DFT results

r2SCAN+rVV10 predicts that Mg substituting for Bi (site 1 of 2) in Ge2Bi2Te5 (R3m) (25% Mg) has an a of 4.220 Å, a c of 53.22 Å, an average nearest-neighbor distance at the 6-coordinate dopant site of 2.949 Å and a relative change in mean atomic volume of -3.984 %. r2SCAN predicts that Sc3Ga intermetallic (P63/mmc, hexagonal) has an a of 6.242 Å, a c of 4.978 Å, a calculated density of 4.045 g/cm^3, a nearest-neighbor distance averaged over all atoms of 3.017 Å and a shortest interatomic contact of 3.011 Å. r2SCAN gives substitutional I on the Te site (site 1 of 3) in Hg6SSe2Te3 (P1, triclinic) (1 in 9) an a of 4.512 Å, a lattice parameter b of 8.980 Å, a c of 10.04 Å, an average nearest-neighbor distance at the 4-coordinate dopant site of 3.153 Å and a relative change in mean atomic volume of 1.343 %. r2SCAN gives substitutional vanadium on the Ti site in titanium(II) sulfide (P-6m2, hexagonal) (1 in 18) an a of 3.262 Å, a c of 3.199 Å, an average nearest-neighbor distance at the 6-coordinate dopant site of 2.449 Å and a relative change in mean atomic volume of -0.610 %.